Computed values

RPBE ΔSCF on r2SCAN+rVV10 geometries predicts that an F atom (bonded to C; one of 3 alike) of intact adsorbed hexafluorobutadiene on Mo(110), with half a layer of O in threefold hollows (2×1) (coverage 0.89 per nm²) (remark: not checked against measurements; a bond of the surface opens) has a core-level F 1s binding-energy shift (relative to F bonded to C in gaseous C4F6, a mean over 3 such atoms, after adding the adsorbate-free surface's work function) of -3.03 eV.
harmonic transition-state theory on r2SCAN+rVV10//rev-vdW-DF2 gives the reaction CH3CH(CH3)NCCH3* → CH3CH(CH2)NCCH3* + H* on Co/Si-terminated CoSi2(110) (remark: the same calculation in rev-vdW-DF2 missed its lab check on barriers) a log10 of the forward rate constant in s⁻¹ (200 °C) of 5.2, a log10 of the forward rate constant in s⁻¹ (300 °C) of 6.5, a log10 of the forward rate constant in s⁻¹ (400 °C) of 7.5 and a log10 of the backward rate constant in s⁻¹ (300 °C, per site at unit coverages) of 7.1.
r2SCAN on r2SCAN+rVV10 geometries gives a surface O atom (bonded to 3 La, and to Al of the adsorbate; 0.3 Å below the adsorbate-free surface's top heavy atom) beside the adsorbed product of the step O-AlCl2* + H2O → O-AlCl(OH)* + HCl (earlier: AlCl3 monomer binds at O-H and loses Cl as HCl) on hydroxylated hexagonal La2O3(0001), with 10.0 OH per nm² (coverage 0.83 per nm²) (remark: one of several forms of this termination; the surface is metastable, as it has a lower form; the product may have lower forms) a Bader charge of O (ground state) of -1.51 e.
r2SCAN gives an In atom (bonded to 6 O; 3.39 Å from the defect) at an O vacancy with one H 2.1 Å away (charge -1; as H on metal; the missing O was bonded to 2 Ga and 1 Zn; the metals nearest to the vacant site are Ga at 1.4 Å, Ga at 1.4 Å, Zn at 1.9 Å, Ga at 3.8 Å and In at 3.8 Å) in underdense amorphous InGaZnO4 of density 5.24 g/cm³ (remark: such values missed their lab check, which had only other elements; a learned potential made the glass; metals trap two of the electrons, and in HSE06 such forms are almost never as stable as charge +1) a quadrupole coupling C_Q of ¹¹⁵In of -128 MHz and a field-gradient asymmetry η of 0.87.